β-MoCl3 by rev-vdW-DF2 (remark: open d shells are described poorly without a U; on a k-mesh that can miss the band edges) → theoretical bandgap energy 1.06 eV
anatase-type TiO2 containing 1 oxygen vacancy and 2 Ti-site La for every 24 formula units, lowest-energy configuration found, zero stress, space group Pmm2 by r2SCAN+rVV10 (remark: not checked against measurements; the anatase cell is partly reconstructed; its symmetry isn't settled) → theoretical bandgap energy 2.22 eV
polar Pca2₁ phase of Hf0.5Zr0.5O2 with 18.8 cat.% In and compensating vacancies on 4.69% of O sites, fully relaxed Hf13Zr13In6O61 supercell, one special quasi-random structure by hybrid DFT (HSE06) (remark: not checked against measurements; the polar phase is strongly distorted; a more distorted form of the stress-free polar phase is lower) → theoretical bandgap energy (counting any defect levels) 4.72 eV
perovskite SrTiO3 with 4 Ca for Sr in 8 formula units, one quasi-random cell, (001) film clamped to the lattice of SrMoO3, space group Pm by DD-PBE0 on r2SCAN+rVV10 geometries (remark: not checked against measurements; for one orientation of the dopants) → theoretical bandgap energy 4.00 eV
tetragonal (P42/nmc) HfO2 with Sc on 12.5% of the cation sites and Nb on 12.5% of the cation sites, stress-free, one quasi-random Hf24Sc4Nb4O64 cell by HSE06 on r2SCAN+rVV10 geometries (remark: not checked against measurements) → theoretical bandgap energy (counting any defect levels) 4.82 eV
Ce-substituted Hf0.5Zr0.5O2 with the tetragonal P42/nmc structure and an Ce cation fraction of 6.25%, epitaxially strained to the (001) plane of the polar phase at -2% biaxial strain, in its own lowest-energy orientation, single Hf15Zr15Ce2O64 SQS by HSE06 on r2SCAN+rVV10 geometries (remark: not checked against measurements) → theoretical bandgap energy (counting any defect levels) 4.32 eV
AlN in the NaCl (B1) structure containing 16.7% calcium and 16.7% hafnium on the metal sites, fully relaxed Al32Ca8Hf8N48 supercell, one special quasi-random structure by DFT (r2SCAN) (remark: the same calculation in HSE06 missed its lab check) → theoretical bandgap energy (counting any defect levels) 2.10 eV
Zn-W co-doped wurtzite GaN with 12.5% Zn and 4.17% W on the cation sites, fully relaxed Ga40Zn6W2N48 supercell, one special quasi-random structure by hybrid DFT (HSE06) (remark: this method missed its lab check) → theoretical bandgap energy (counting any defect levels) 2.20 eV
perovskite LaLuO3, (001) film at +2% biaxial strain, space group P21/m by HSE06 on r2SCAN+rVV10 geometries (remark: not checked against measurements; 4f levels left out) → theoretical bandgap energy 6.54 eV
Y/Nb co-substituted Pca2₁ HfO2 (Y on 3.12% of cation sites, Nb on 3.12% of cation sites), fully relaxed Hf30YNbO64 supercell, one special quasi-random structure by DFT (LDA) (remark: not checked against measurements) → theoretical bandgap energy (counting any defect levels) 3.14 eV
monoclinic P21/c HfO2 with 3.12% cation-site Sr doping and 1.56% of O sites vacant for charge compensation, epitaxially strained to the (001) plane of the polar phase at +1% biaxial strain, in its own lowest-energy orientation, single Hf31SrO63 SQS by DFT (r2SCAN) (remark: not checked against measurements) → theoretical bandgap energy (counting any defect levels) 4.42 eV
tetragonal P42/nmc phase of ZrO2 with 3.12% of the O sublattice left vacant without charge compensation, Zr32O62 supercell in its lowest-energy orientation, clamped to the -2% biaxially strained (111) plane of the polar phase by HSE06 on r2SCAN+rVV10 geometries (remark: not checked against measurements) → theoretical bandgap energy (counting any defect levels) 1.88 eV
wurtzite Al0.75Sc0.25N alloyed with Ga at 16.7% of the cation sites, (0001) film, +3% epitaxial strain, one Al28Sc12Ga8N48 SQS supercell by HSE06 on r2SCAN+rVV10 geometries (remark: this method missed its lab check) → theoretical bandgap energy (counting any defect levels) 4.21 eV
polar orthorhombic (Pca21) ZrO2 with Ca on 3.12% of the cation sites and compensating vacancies on 1.56% of the O sites, (001) film at +3% biaxial strain, one quasi-random Zr31CaO63 cell, lowest unconstrained path found for polarization reversal in 32 formula units by HSE06 on r2SCAN+rVV10 geometries → theoretical bandgap energy (at the transition state) 5.04 eV
Be-Zr co-doped wurtzite GaN with 8.33% Be and 8.33% Zr on the cation sites, fully relaxed Ga40Be4Zr4N48 supercell, one special quasi-random structure by r2SCAN+rVV10 (remark: the same calculation in HSE06 missed its lab check) → theoretical bandgap energy (counting any defect levels) 2.41 eV
Mg-Hf co-doped wurtzite AlN with 8.33% Mg and 8.33% Hf on the cation sites, fully relaxed Al40Mg4Hf4N48 supercell, one special quasi-random structure by HSE06 on r2SCAN+rVV10 geometries (remark: this method missed its lab check) → theoretical bandgap energy (counting any defect levels) 3.95 eV